First-principles data

C34H20F4O2 in P-1 was studied in PBEsol+D3(BJ) (remark: doubtful), where its hole mass (harmonic mean over directions) equals 1.906 m_e.